Computed values

At the rev-vdW-DF2 level, Mg in place of one Mo atom 0.1 Å below the Mo/Si-terminated tetragonal MoSi2(110) surface shows a height of Mg above the clean surface's top atoms of 0.32 Å, a displacement of Mg from the lattice site of 0.42 Å, a distance from Mg to the nearest Si of 2.71 Å, a Bader charge of Mg of 1.43 e and a largest displacement of a host atom of 0.10 Å.